DFT results

Task: estimate the r2SCAN meta-GGA result for HoRh3B in Pm-3m (remark: 4f levels left out).
Answer: computed VBM–CBM gap 0.00 eV

Task: estimate the HSE06 hybrid DFT result for BaPoO3 in Imma.
Answer: computed VBM–CBM gap 0.34 eV